DFT results

Crystal & Symmetry & System & Theory & Remark & Result \\
\hline
underdense amorphous InGaZnO$_{4}$ of density 5.53 g/cm³ & - & O atom (neighbours Ga at 1.77 Å (which has 3 O), In at 2.18 Å (5 O), In at 2.21 Å (5 O); 2.66 Å from the defect) at an O vacancy (charge +2; the missing O was bonded to 1 In, 1 Ga and 2 Zn; nearest metals Ga at 2.4 Å, In at 2.5 Å, Zn at 2.5 Å, Zn at 2.8 Å and Ga at 3.2 Å), spectral broadening 1 eV, measured ZnO peak used as the energy calibration standard & r²SCAN with a full core hole & not checked against measurements; a learned potential made the glass & peak cross-section of the O K-edge absorption (1st of 4 peaks) 1.12 Mb; peak cross-section of the O K-edge absorption (2nd of 4 peaks) 0.83 Mb; peak cross-section of the O K-edge absorption (3rd of 4 peaks) 0.59 Mb; peak cross-section of the O K-edge absorption (4th of 4 peaks) 0.40 Mb \\
amorphous indium gallium oxide with an atomic In:Ga ratio of 2:1 & - & O atom (neighbours Ga at 1.93 Å (which has 6 O), Ga at 2.02 Å (5 O), In at 2.22 Å (6 O), In at 2.23 Å (6 O); 3.0 Å from the defect) at an O vacancy (charge +2; the missing O was bonded to 2 In and 1 Ga; nearest metals Ga at 2.0 Å, In at 2.2 Å, In at 2.6 Å, In at 3.0 Å and Ga at 3.4 Å) & LAK with a full core hole on r²SCAN geometries & such values missed their lab check; a learned potential made the glass & shift of the onset of the O K-edge absorption (relative to the same atom without the defect) -0.31 eV; shift of the centroid of the O K-edge absorption (relative to the same atom without the defect) 0.26 eV \\
non-polar orthorhombic (Pbcn) ZrO2 with Se on 6.25% of the anion sites & - & relaxed lattice, Zr$_{32}$O$_{60}$Se$_{4}$ simulation cell & r²SCAN+rVV10 & - & volume per cation site 37.96 Å³ \\
reaction Rh(C2H4)2(acac)* → Rh(CH3C(O)CHC(CH2)O)(C2H4)2* + H* on Rh(211) precovered with 11.2 B per nm² & - & 1.78 nm² cell, acac: acetylacetonate & optB88-vdW//rev-vdW-DF2 & the same calculation in rev-vdW-DF2 missed its lab check on clean surfaces' barriers; it binds differently on the clean surface & energy of the transition state less that on the clean surface, both relative to the gas 0.32 eV \\
Al2Ti & Cmmm & interstitial O next to a vacancy of Al, vacancy on the 2d Al site, with the a axis shorter than b & PBEsol + defect scattering theory & not checked against measurements & residual resistivity in the dilute limit (averaged over directions) 37.4 μΩ cm per at.% \\
bare GaN(10-10) & - & reaction AlMe3 → AlMe2* + Me* (dissociative adsorption), cell area 0.99 nm² & r²SCAN+rVV10 & - & zero-point correction to the adsorption energy before reaction 0.03 eV; zero-point correction to the reaction energy (from the separated reactants to the product) 0.07 eV \\
calcium fluoride (CaF$_{2}$) & Fm$\bar{3}$m, No. 225 & Br interstitial ($\mathrm{Br_{i}}$), in the most stable geometry along its diffusion pathway & DD-r²SCAN & not checked against measurements & relaxation volume (charge -1, Fermi level at the valence band top) 38.1 Å³; relaxation volume (charge -1, Fermi level at the conduction band bottom) 26.7 Å³ \\
Ag diffusion along the (11-22)[1-100] symmetric tilt grain boundary in hcp Ru & - & - & DFT-r2SCAN & this method missed its lab check & activation energy including any defect formation (along [1-100]) 4.04 eV; activation energy including any defect formation (along [11-2-3]) 3.53 eV; activation energy in the easiest direction minus the bulk's -1.26 eV; activation energy in the easiest direction minus the bulk's, plus the segregation energy -1.73 eV \\